Computed values

LiLaAg2 [P4/mmm] by PBEsol => mean density of states in a window of roughly ±0.2 eV centred on EF 0.638 states/eV per atom, Fermi velocity averaged over the Fermi surface 5.248 10⁵ m/s, modulus of rigidity (Hill average) 18.04 GPa, VRH-averaged elastic modulus E 48.10 GPa, stiffness matrix element C11 88.21 GPa, stiffness matrix element C12 20.34 GPa
Ge3Si5C5Sn3 [R3m] by PET-OMat-S (machine-learned potential) => heat of formation 0.47 eV per atom
HfTiZr2O8 [P-42m], -1.5% uniaxial strain along [001] by PBE => theoretical band gap 3.32 eV
Nb5MoN6 [P-6m2], +1.6% isotropic strain within the (0001) plane by MACE-MPA-0 (machine-learned potential) => strain energy Es 12.74 meV atom⁻¹, mean biaxial stress (tension positive) 11.57 GPa
PbSiN2 [P3m1], -0.5% isotropic strain within the (0001) plane by HSE06@PBE => theoretical smallest direct gap 1.864 eV
GaAlSb2 [Cm], -2% isotropic strain within the (001) plane by AM05 => volume per atom 22.5 Å^3/atom
PtGe3S2Se2 [Imm2] by rev-vdW-DF2 => heat of formation -0.20 eV per atom
sodium ferrite (NaFeO2) [C2/m], -2% axial strain in the [001] direction by r2SCAN => theoretical band gap 1.07 eV
CuPbO2, free-standing 2D crystal by LDA (remark: doubtful) => work function 5.62 eV
HfZr2NbO8 [Pmm2], +2.4% isotropic strain within the (001) plane by PBE (remark: doubtful: the average over energy may be far from the value at the Fermi level itself, and can even change the other way) => mean density of states in a window of roughly ±0.4 eV centred on EF 0.253 states/eV per atom
ZrCd [P4/nmm] by LDA => mean density of states in a window of roughly ±0.2 eV centred on EF 0.726 states/eV per atom, Fermi velocity averaged over the Fermi surface 4.030 10⁵ m/s
RuCuAg [I4mm], +0.5% isotropic strain within the (110) plane by PBEsol => volume per atom 13.8 Å^3/atom